DFT results

* non-crystalline Al$_2$O$_3$ with 7.2 surface OH groups per square nanometer, reaction O-H* + MoO2Cl2 → O-MoO2Cl* + HCl at a full inhibitor layer of CF3C2H4SH (bound by CF3C2H4SH + OH* → C3H4SF3* + H2O; 2.7 per nm²), less one molecule per cell,, 10 Pa gas pressure, 1.11 nm² cell: transition-state theory on HSE06-D3(BJ)//r2SCAN+rVV10 (remark: not checked against measurements; from a constrained structure, not a true saddle; one patch of a glass that a learned potential made; the slab has a lower form; with estimated vibrations) log10 of the net turnover frequency in s⁻¹ at 250 °C, neglecting competing reactions -0.8, log10 of the net turnover frequency in s⁻¹ at 400 °C, neglecting competing reactions -0.2, log10 of the net turnover frequency in s⁻¹ at 550 °C, neglecting competing reactions -0.1
* bare ruthenium(0001), reaction Ru(tmm)(CO)3 → Ru(tmm)(CO)2* + CO* (Ru(tmm)(CO)3 = tricarbonyl(trimethylenemethane)ruthenium) at a full inhibitor layer of ethanethiol (bound by EtSH → C2H5S* + ½ H2; 6.3 per nm²), less one molecule per cell,, 10 Pa gas pressure, 1.57 nm² cell: transition-state theory on optB88-vdW//r2SCAN+rVV10 (remark: not checked against measurements; a spectator ligand has slipped on or left its metal; from a constrained structure, not a true saddle; the inhibitors move aside, over an unknown barrier; the product can fall back, so it assumes a further step that takes 1 s; the top may be a constrained point on the way into the layer; with estimated vibrations) log10 of the net turnover frequency in s⁻¹ at 150 °C, neglecting competing reactions -19.5, log10 of the net turnover frequency in s⁻¹ at 250 °C, neglecting competing reactions -17.4, log10 of the net turnover frequency in s⁻¹ at 350 °C, neglecting competing reactions -16.9
* bare molybdenum(110), reaction Mo(NtBu)2(NMe2)2 → Mo(NtBu)2(NMe2)* + NMe2* (Mo(NtBu)2(NMe2)2 = bis(tert-butylimido)bis(dimethylamido)molybdenum) at a full inhibitor layer of acetylacetone (enol) (bound by Hacac → C5H7O2* + ½ H2; 3.3 per nm²), less one molecule per cell,, 10 Pa gas pressure, 1.54 nm² cell: transition-state theory on rev-vdW-DF2//r2SCAN+rVV10 (remark: not checked against measurements; a product has no bond to the surface, and might desorb; the product can fall back, so it assumes a further step that takes 1 s; with estimated vibrations) log10 of the net turnover frequency in s⁻¹ at 150 °C, neglecting competing reactions -19.2, log10 of the net turnover frequency in s⁻¹ at 250 °C, neglecting competing reactions -17.3, log10 of the net turnover frequency in s⁻¹ at 350 °C, neglecting competing reactions -17.3
* methylated a-SiO$_2$ (SiOCH model) with 2.8 Si-CH$_3$ and 1.4 OH per nm², reaction O-H* + RuCpEt(CO)2 → O-RuEt(CO)2* + CpH (RuCpEt(CO)2 = dicarbonyl(cyclopentadienyl)(ethyl)ruthenium), 10 Pa gas pressure, 1.45 nm² cell: transition-state theory on rev-vdW-DF2//r2SCAN+rVV10 (remark: this method missed its lab check on sticking probabilities; one patch of a glass that a learned potential made; the slab may have a lower form) log10 of the net turnover frequency in s⁻¹ at 150 °C, neglecting competing reactions -10.1, log10 of the net turnover frequency in s⁻¹ at 250 °C, neglecting competing reactions -7.6, log10 of the net turnover frequency in s⁻¹ at 350 °C, neglecting competing reactions -6.3, log10 of the net turnover frequency in s⁻¹ at 450 °C, neglecting competing reactions -5.5
* non-crystalline HfO$_2$ with 6.7 surface OH groups per square nanometer, reaction O-H* + HfCp2Cl2 → O-Hf(C5H5)2Cl* + HCl (HfCp2Cl2 = dichlorobis(cyclopentadienyl)hafnium) at a full inhibitor layer of butanethiol (bound by BuSH + OH* → C4H9S* + H2O; 3.3 per nm²), 10 Pa gas pressure, 1.19 nm² cell: transition-state theory on r2SCAN+rVV10 (remark: not checked against measurements; a surface atom is drawn up, over an unknown barrier; from a constrained structure, not a true saddle; one patch of a glass that a learned potential made; the products lie above the transition state; the top may be a constrained point on the way into the layer; with estimated vibrations) log10 of the net turnover frequency in s⁻¹ at 150 °C, neglecting competing reactions -13.7, log10 of the net turnover frequency in s⁻¹ at 250 °C, neglecting competing reactions -11.2, log10 of the net turnover frequency in s⁻¹ at 350 °C, neglecting competing reactions -9.7
* amorphous Si$_3$N$_4$ with 4.3×10¹⁴ cm⁻² NH$_2$ and 4.3×10¹⁴ cm⁻² NH, reaction [C5H9O2]* + Hf(NMe2)4 → NMe2* + [C5H9O2]Hf(NMe2)3 (Hf(NMe2)4 = tetrakis(dimethylamido)hafnium) at a full inhibitor layer of pivalic acid (bound by tBuCOOH + NH2* → C5H9O2* + NH3; 3.4 per nm²), 10 Pa gas pressure, 1.16 nm² cell: transition-state theory on rev-vdW-DF2//r2SCAN+rVV10 (remark: not checked against measurements; from a constrained structure, not a true saddle; its edge-sharing tetrahedra may be unusually reactive; one patch of a glass that a learned potential made; other bonds change too; the final products' energy is unknown; the slab has a lower form; with estimated vibrations) log10 of the net turnover frequency in s⁻¹ at 150 °C, neglecting competing reactions -69.7, log10 of the net turnover frequency in s⁻¹ at 250 °C, neglecting competing reactions -57.6, log10 of the net turnover frequency in s⁻¹ at 350 °C, neglecting competing reactions -49.4
* amorphous Ta₂O₅ substrate (OH coverage 4.7 nm⁻²) on which Mo(CO)₆ has reacted to give surface-bound Mo(CO)₅ and free CO, reaction Mo(CO)5* + H2 → Mo(CO)5(H2) (which leaves the surface), 1.27 nm² slab cell, gas phase at 10 Pa: transition-state theory on HSE06-D3(BJ)//r2SCAN+rVV10 (remark: not checked against measurements; one patch of a glass that a learned potential made; the slab has a lower form) log10 of the net turnover frequency in s⁻¹ at 150 °C, neglecting competing reactions -3.6, log10 of the net turnover frequency in s⁻¹ at 250 °C, neglecting competing reactions -1.6, log10 of the net turnover frequency in s⁻¹ at 350 °C, neglecting competing reactions -0.5, log10 of the net turnover frequency in s⁻¹ at 450 °C, neglecting competing reactions 0.3
* bare tungsten(110), reaction Hf(NMe2)4 → C8H23HfN4* + H* (by C-H scission; Hf(NMe2)4 = tetrakis(dimethylamido)hafnium) at a full inhibitor layer of butanal (bound by butanal → C4H7O* + ½ H2; 4.0 per nm²), 10 Pa gas pressure, 1.48 nm² cell: transition-state theory on rev-vdW-DF2//r2SCAN+rVV10 (remark: not checked against measurements; a product has no bond to the surface, and might desorb; an unconfirmed saddle; assumes that the H is carried off; with estimated vibrations) log10 of the net turnover frequency in s⁻¹ at 150 °C, neglecting competing reactions -15.6, log10 of the net turnover frequency in s⁻¹ at 250 °C, neglecting competing reactions -13.9, log10 of the net turnover frequency in s⁻¹ at 350 °C, neglecting competing reactions -12.7
* bare platinum(111), reaction Mo(MeCp)(CO)2(NO) → Mo(MeCp)(CO)2* + NO* (Mo(MeCp)(CO)2(NO) = dicarbonyl(methylcyclopentadienyl)(nitrosyl)molybdenum), 10 Pa gas pressure, 1.07 nm² cell: transition-state theory on optB88-vdW//r2SCAN+rVV10 (remark: r2SCAN+rVV10 missed its lab check on sticking probabilities; its electronic state is in doubt; the product can fall back, so it assumes a further step that takes 1 s) log10 of the net turnover frequency in s⁻¹ at 150 °C, neglecting competing reactions 3.5, log10 of the net turnover frequency in s⁻¹ at 250 °C, neglecting competing reactions 2.7, log10 of the net turnover frequency in s⁻¹ at 350 °C, neglecting competing reactions 2.2, log10 of the net turnover frequency in s⁻¹ at 450 °C, neglecting competing reactions 1.8
* non-crystalline TiO$_2$ with 4.1 surface OH groups per square nanometer, reaction O-H* + Hf(MeCp)2Me2 → O-Hf(MeCp)2Me* + CH4 (Hf(MeCp)2Me2 = dimethylbis(methylcyclopentadienyl)hafnium), 10 Pa gas pressure, 1.46 nm² cell: transition-state theory on HSE06-D3(BJ)//r2SCAN+rVV10 (remark: r2SCAN+rVV10 missed its lab check on sticking probabilities; one patch of a glass that a learned potential made) log10 of the net turnover frequency in s⁻¹ at 150 °C, neglecting competing reactions 4.1, log10 of the net turnover frequency in s⁻¹ at 250 °C, neglecting competing reactions 4.1, log10 of the net turnover frequency in s⁻¹ at 350 °C, neglecting competing reactions 4.0, log10 of the net turnover frequency in s⁻¹ at 450 °C, neglecting competing reactions 4.0
* bare copper(111), reaction HfCl4 → HfCl3* + Cl* at a full inhibitor layer of 3-hexyne (bound by hexyne → C6H9* + ½ H2; 2.7 per nm²), 10 Pa gas pressure, 1.48 nm² cell: transition-state theory on r2SCAN+rVV10 (remark: not checked against measurements; the inhibitors move aside, over an unknown barrier; the product can fall back, so it assumes a further step that takes 1 s; with estimated vibrations) log10 of the net turnover frequency in s⁻¹ at 150 °C, neglecting competing reactions -5.0, log10 of the net turnover frequency in s⁻¹ at 250 °C, neglecting competing reactions -6.4, log10 of the net turnover frequency in s⁻¹ at 350 °C, neglecting competing reactions -7.3
* clean (100)-oriented TiN surface, reaction [C2H3O2]* + Mo(NMe2)4 → NMe2* + [C2H3O2]Mo(NMe2)3* (Mo(NMe2)4 = tetrakis(dimethylamido)molybdenum) at a full inhibitor layer of acetic acid (bound by AcOH → C2H3O2* + ½ H2; 5.6 per nm²), 10 Pa gas pressure, 1.78 nm² cell: transition-state theory on optB88-vdW//r2SCAN+rVV10 (remark: not checked against measurements; from a constrained structure, not a true saddle; its electronic state is in doubt; the final products' energy is unknown; with estimated vibrations) log10 of the net turnover frequency in s⁻¹ at 150 °C, neglecting competing reactions -42.3, log10 of the net turnover frequency in s⁻¹ at 250 °C, neglecting competing reactions -35.6, log10 of the net turnover frequency in s⁻¹ at 350 °C, neglecting competing reactions -30.9